Crystal  Symmetry  System  Functional  Remark  Result
ordered Ga$_{0.5}$Al$_{0.5}$Sb  P$\bar{4}$m2  Ta-for-Al substitution (TaAl), ordered alloy  DD-RSH-CAM  -  no-phonon line energy for electron trapping by the defect in charge state +1 0.97 eV; lattice reorganization energy λ (e⁻ capture, initial q = +1) 0.06 eV; luminescence peak if a centre of charge +1 captures an electron radiatively 0.91 eV; photoluminescence linewidth at 300 K for recombination of a conduction-band electron with the defect in charge state +1 0.13 eV
Σ3 (111)[1$\bar{1}$0] symmetric tilt grain-boundary diffusion of the substitutional Ti–vacancy pair, vacancy on Ni sites, in CsCl-type NiAl  -  -  RPBE  not checked against measurements; the defect's lowest form includes an antisite, and might come apart; a path might leave an antisite behind; a lower path may exist  migration barrier E$_m$, [1$\bar{1}$0] direction 2.16 eV; migration barrier E$_m$, [11$\bar{2}$] direction 2.16 eV; minimum migration barrier over directions, relative to the bulk value -0.31 eV; migration barrier in the easiest direction minus the bulk's, plus the segregation energy -1.36 eV
outward diffusion of O at the Co/Si-terminated CoSi(100) surface  -  the most weakly bound atom of an adsorbed layer of 10.3 O atoms/nm² (8 per cell), with the others left on the surface, from its most stable site 2.15 to 4.3 Å deep to that up to 2.15 Å deep  BEEF-vdW on rescaled rev-vdW-DF2 geometries  not checked against measurements; not the effective barrier, as the route passes a lower minimum that would trap the atom  saddle-point energy relative to the initial site, ZPE not included 0.85 eV
gas-phase ligand transfer Mo(allyl)Cp(CO)2 + Al(CH$_3$)$_2$Cl → MoCpCl(CO)2 + Al(CH$_2$CHCH$_2$)(CH$_3$)$_2$  -  -  ωB97M-V//ωB97X-D3(BJ)  not checked against measurements; one step's saddle wasn't found in DFT  ΔH$_{TS}$ (298 K, singlet, step 1 of 2, vs. separated reactants) 93.3 kJ/mol